{"formula": "ZnAl2Te4", "sg": "I-4", "xc": "r2SCAN+rVV10", "atomic volume [A^3/atom]": 30.4}
{"formula": "In2V2O7", "sg": "Fd-3m, No. 227", "xc": "HSE06", "atomic volume [A^3/atom]": 10.7}